Simulation summary

crystal  space group  functional  result
tetragonal Au2AgPd  P4/mmm  r²SCAN  elastic constant (C11) 173 GPa; elastic constant (C12) 129 GPa; elastic constant (C13) 137 GPa; elastic constant (C33) 173 GPa; elastic constant (C44) 49.8 GPa; elastic constant (C66) 40.2 GPa
monoclinic BiRuY3  P2_1/m  r²SCAN+rVV10  plasma frequency 1.80 eV; rms Fermi velocity 2.52 ×10⁵ m/s; resistivity times mean free path 41.0 ×10⁻¹⁶ Ω m²; lowest plasma frequency 1.70 eV; highest plasma frequency 1.86 eV; resistivity times mean free path along best axis 37.4 ×10⁻¹⁶ Ω m²
tetragonal Rh3TiLa2P4  P-4m2  r²SCAN  quadrupole coupling size (Ti) 10.2 MHz; highest NQR line (Ti) 2.18 MHz
monoclinic Y6SbAs3P2  C2/m  r²SCAN  absorption of a small sphere in water (400 to 700 nm) 12 μm²/μm³; absorption of a small sphere in water (700 to 1350 nm) 4.2 μm²/μm³
rhombohedral MoV4  R-3m  r²SCAN  unscreened plasma energy of free electrons 5.30 eV; least unscreened plasma energy over polarisations 4.97 eV; lowest plasmon 10.82 eV; sunlight absorbed by an opaque piece 35 %; daylight through a 10 nm film 17 %; width of hyperbolic range 0.00 eV
Cu2Au8Ga  C2/m  r²SCAN  nearest neighbours (Cu–Au) 2.65 Å; nearest neighbours (Au–Ga) 2.67 Å
monoclinic Pt5La6  C2/m  r²SCAN  states at the Fermi level 0.76 per eV per atom
trigonal Ti3TeCl7  P3m1  r²SCAN+U+rVV10  density 3.05 g/cm³; formation energy with spin-orbit coupling -1.698 eV/atom